Calculated properties

Within SevenNet-l3i5 (machine-learned potential), NbMoCo10 [No. 148] (remark: without LO-TO splitting) is found to have a highest optical phonon frequency at Γ of 290 1/cm.
Within MACE-MPA-0 (machine-learned potential), Ti5Ga [Cmmm] (remark: without LO-TO splitting) is found to have a highest optical phonon frequency at Γ of 198 1/cm.